Simulation summary

1. In8SbAs7 (space group F-43m): r²SCAN+rVV10 field gradient Vzz (Sb) 0.00 ×10²¹ V/m²
2. NpCoC2 (space group Amm2): r2SCAN field gradient Vzz (Co) 6.36 ×10²¹ V/m², field gradient's asymmetry (Co) 0.47, quadrupole coupling size (Co) 64.6 MHz, highest NQR line (Co) 13.5 MHz, field gradient Vzz (C) -2.22 ×10²¹ V/m², field gradient's asymmetry (C) 0.92
3. RhBa2N2 (space group I4/mmm): r2SCAN field gradient Vzz (N) -5.70 ×10²¹ V/m², field gradient's asymmetry (N) 0.26, quadrupole coupling size (N) 2.82 MHz, highest NQR line (N) 2.29 MHz
4. Hf4C2Te (space group R-3m): r2SCAN field gradient Vzz (C) 0.07 ×10²¹ V/m², field gradient's asymmetry (C) 0.00, field gradient Vzz (Te) 16.5 ×10²¹ V/m², field gradient's asymmetry (Te) 0.00
5. Sm(SO4)(OH) (space group P21/c): r2SCAN field gradient Vzz (H) 4.06 ×10²¹ V/m², field gradient's asymmetry (H) 0.02, quadrupole coupling size (H) 0.281 MHz, highest NQR line (H) 0.212 MHz, field gradient Vzz (S) 1.67 ×10²¹ V/m², field gradient's asymmetry (S) 0.50
6. ZnAu2Mg3Sc2 (space group P-4m2): r2SCAN field gradient Vzz (Sc) 0.20 ×10²¹ V/m², field gradient's asymmetry (Sc) 0.57, quadrupole coupling size (Sc) 1.09 MHz, highest NQR line (Sc) 0.225 MHz
7. CdCaI4 (space group C2/m): r²SCAN+rVV10 field gradient Vzz (Ca) 0.36 ×10²¹ V/m², field gradient's asymmetry (Ca) 0.80, quadrupole coupling size (Ca) 0.356 MHz, highest NQR line (Ca) 0.071 MHz, field gradient Vzz (Cd) 0.69 ×10²¹ V/m², field gradient's asymmetry (Cd) 0.42
8. AgNpBr6 (space group C2/m): r²SCAN+rVV10 field gradient Vzz (Ag) -2.99 ×10²¹ V/m², field gradient's asymmetry (Ag) 0.34